Computed values

When the reaction AsH3(g) → AsH2* + H* (dissociative adsorption; AsH2 goes to the Si adatom and H to the Si rest atom) at an adatom and the nearest rest atom (bare Si and bare Si) on clean Si(111)-2x2, adatom model (periodic surface cell, 1.54 nm²) is calculated with transition-state theory on rev-vdW-DF2//r2SCAN+rVV10 (remark: r2SCAN+rVV10 missed its lab check on barriers), the log10 of the rate of crossing the barrier in s⁻¹ (from the gas at 1 Torr, per free site, 400 °C) is 3.0, the log10 of the rate of crossing the barrier in s⁻¹ (from the gas at 1 Torr, per free site, 600 °C) is 2.8, the log10 of the rate of crossing the barrier in s⁻¹ (from the gas at 1 Torr, per free site, 800 °C) is 2.8 and the log10 of the rate of crossing the barrier in s⁻¹ (from the gas at 1 Torr, per free site, 1000 °C) is 2.8. When the etch step (*O)2(*S)SiF + H2O(g) → (*O)2SiF(OH) + *SH (H2O breaking the Si-S back bond; S in place of one of the site's O neighbours) on α-cristobalite SiO2(101) with 4.9 single silanols per nm² (1.63 nm² cell) is calculated with transition-state theory on r2SCAN+rVV10 (remark: this method missed its lab check on barriers), the log10 of the rate of crossing the barrier in s⁻¹ (from the gas at 1 Torr, per free site, 25 °C) is -13.5, the log10 of the rate of crossing the barrier in s⁻¹ (from the gas at 1 Torr, per free site, 250 °C) is -6.9, the log10 of the rate of crossing the barrier in s⁻¹ (from the gas at 1 Torr, per free site, 600 °C) is -3.2, the log10 of the rate constant of crossing the barrier in s⁻¹ (from the adsorbed state, 25 °C) is -12.4, the log10 of the rate constant of crossing the barrier in s⁻¹ (from the adsorbed state, 250 °C) is -1.8 and the log10 of the rate constant of crossing the barrier in s⁻¹ (from the adsorbed state, 600 °C) is 3.8. When the reaction SiH3CH3(g) → SiH2CH3* + H* (dissociative adsorption; SiH2CH3 goes to the P atom and H to the Si atom) at the two atoms of one dimer (bare Si and bare P) on clean Si(001)-2×1 (2.36 nm² cell) is calculated with transition-state theory on RPBE//r2SCAN+rVV10 (remark: r2SCAN+rVV10 missed its lab check on barriers), the log10 of the rate of crossing the barrier in s⁻¹ (from the gas at 1 Torr, per free site, 400 °C) is -2.9, the log10 of the rate of crossing the barrier in s⁻¹ (from the gas at 1 Torr, per free site, 600 °C) is -1.8, the log10 of the rate of crossing the barrier in s⁻¹ (from the gas at 1 Torr, per free site, 800 °C) is -1.1 and the log10 of the rate of crossing the barrier in s⁻¹ (from the gas at 1 Torr, per free site, 1000 °C) is -0.6. We ran transition-state theory on rev-vdW-DF2//r2SCAN+rVV10 on the reaction Si2H6(g) → SiH3* + SiH3* (dissociative adsorption; SiH3 goes to the Si atom and SiH3 to the Ge atom) at the two atoms of one dimer (bare Si and bare Ge) on otherwise H-covered Si0.75Ge0.25(001)-2×1, strained to the lattice of Si (−1.0%) (2.36 nm² cell) (remark: r2SCAN+rVV10 missed its lab check on barriers; one random arrangement of the alloy) and found that its log10 of the rate of crossing the barrier in s⁻¹ (from the gas at 1 Torr, per free site, 400 °C) is -0.6, its log10 of the rate of crossing the barrier in s⁻¹ (from the gas at 1 Torr, per free site, 600 °C) is 0.1, its log10 of the rate of crossing the barrier in s⁻¹ (from the gas at 1 Torr, per free site, 800 °C) is 0.5, its log10 of the rate of crossing the barrier in s⁻¹ (from the gas at 1 Torr, per free site, 1000 °C) is 0.9, its log10 of the rate constant of crossing the barrier in s⁻¹ (from the adsorbed state, 400 °C) is 7.5 and its log10 of the rate constant of crossing the barrier in s⁻¹ (from the adsorbed state, 600 °C) is 8.7. When the reaction Si2H6(g) + H* → SiH3* + SiH4(g) (exchange with a surface group; the two bonds swap partners) at a surface Ge atom on hydrogen-covered germanium (001) 2×1 surface (periodic surface cell, 2.56 nm²) is calculated with transition-state theory on ωB97M-V//r2SCAN+rVV10 (remark: not checked against measurements), the log10 of the rate of crossing the barrier in s⁻¹ (from the gas at 1 Torr, per free site, 300 °C) is -15.8, the log10 of the rate of crossing the barrier in s⁻¹ (from the gas at 1 Torr, per free site, 400 °C) is -13.0, the log10 of the rate of crossing the barrier in s⁻¹ (from the gas at 1 Torr, per free site, 500 °C) is -10.9, the log10 of the rate constant of crossing the barrier in s⁻¹ (from the adsorbed state, 300 °C) is -9.2, the log10 of the rate constant of crossing the barrier in s⁻¹ (from the adsorbed state, 400 °C) is -5.9 and the log10 of the rate constant of crossing the barrier in s⁻¹ (from the adsorbed state, 500 °C) is -3.4. We ran transition-state theory on HSE06-D3(BJ)//r2SCAN+rVV10 on the reaction SiH2Cl2(g) → SiHCl2* + H* (dissociative adsorption; SiHCl2 goes to the C atom and H to the Si atom) at two bonded surface atoms (bare Si and bare C) on otherwise H-covered 4H-SiC(11-20) (periodic surface cell, 1.07 nm²) (remark: r2SCAN+rVV10 missed its lab check on barriers) and found that its log10 of the rate of crossing the barrier in s⁻¹ (from the gas at 1 Torr, per free site, 1100 °C) is 3.1, its log10 of the rate of crossing the barrier in s⁻¹ (from the gas at 1 Torr, per free site, 1350 °C) is 2.9, its log10 of the rate of crossing the barrier in s⁻¹ (from the gas at 1 Torr, per free site, 1600 °C) is 2.8, its log10 of the rate constant of crossing the barrier in s⁻¹ (from the adsorbed state, 1100 °C) is 11.7, its log10 of the rate constant of crossing the barrier in s⁻¹ (from the adsorbed state, 1350 °C) is 11.7 and its log10 of the rate constant of crossing the barrier in s⁻¹ (from the adsorbed state, 1600 °C) is 11.7. When the reaction SiH3CH3(g) → SiH2CH3* + H* (dissociative adsorption) at the two atoms of one dimer (bare Si and bare Si) on clean 2×1 Ge(001) with all top-layer sites occupied by silicon (periodic surface cell, 2.56 nm²) is calculated with transition-state theory on RPBE//r2SCAN+rVV10 (remark: r2SCAN+rVV10 missed its lab check on barriers), the log10 of the rate of crossing the barrier in s⁻¹ (from the gas at 1 Torr, per free site, 300 °C) is -1.3, the log10 of the rate of crossing the barrier in s⁻¹ (from the gas at 1 Torr, per free site, 400 °C) is -0.8 and the log10 of the rate of crossing the barrier in s⁻¹ (from the gas at 1 Torr, per free site, 500 °C) is -0.4. We ran transition-state theory on RPBE//r2SCAN+rVV10 on the reaction PH3(g) → PH2* + H* (dissociative adsorption; PH2 goes to the Ga atom and H to the P atom) at two bonded surface atoms (bare Ga and bare P) on clean (110) GaP (slab area 1.25 nm² per cell) (remark: r2SCAN+rVV10 missed its lab check on barriers) and found that its log10 of the rate of crossing the barrier in s⁻¹ (from the gas at 1 Torr, per free site, 400 °C) is -4.8, its log10 of the rate of crossing the barrier in s⁻¹ (from the gas at 1 Torr, per free site, 550 °C) is -3.4 and its log10 of the rate of crossing the barrier in s⁻¹ (from the gas at 1 Torr, per free site, 700 °C) is -2.4.